Ba1 Sr2 Te4 Zn1 in P2/m
functional: MACE-MPA-0 (machine-learned potential)
lowest optical-branch frequency at the BZ center (negative for an imaginary mode): -52.08 cm-1

Ge4 Ir3 La2 Rh1 in P-4m2
functional: r2SCAN+rVV10
remark: doubtful: the k-mesh, or the interpolation on it, may be too coarse
N(E) within ~0.2 eV of EF: 0.532 states/eV per atom

monoclinic CdSiO3, -2% strain applied along the [010] axis
functional: DFT (PBEsol)
electron effective mass m*: 0.37 m_e

As1 Cd2 Cs4 Mg2 Sb3 in Fmm2, external pressure of 2 GPa
functional: DFT (r2SCAN)
cell parameter a: 9.505 Å
length of lattice vector b: 9.541 Å
unit-cell parameter c: 17.39 Å
crystal density: 5.246 g/cc
avg. NN distance rNN: 3.108 Å
shortest Sb–X distance (X in the first shell): 2.897 Å